Computed values

compound  space group  case  theory  remark  height of the crossing point above the initial-state minimum in the configuration coordinate diagram, electron capture at q = +1 [eV]  Marcus barrier for conduction-band electron capture by the +1 charge state [eV]
monoclinic HfO2  P21/c  interstitial C, net spin 1 μB at charge +1 and 0 μB at charge 0  DD-r²SCAN  such barriers missed their lab check, and real ones can be far lower  0.12  0.10